Simulation summary

HSE run on BeP2N4 (space group Fd-3m) finished: magnetic moment = 0.00 μB per atom
GGA-PBEsol run on Ta3NbC4 (space group R-3m) finished: phonon-limited resistivity at 300 K = 17.5 μΩ cm
r²SCAN run on Sr2CdWO6 (space group P21/c) finished: electronic permittivity by r2SCAN = 4.34
r²SCAN run on RbPb2Br5 (space group I4/mcm) finished: electronic permittivity by r2SCAN = 4.55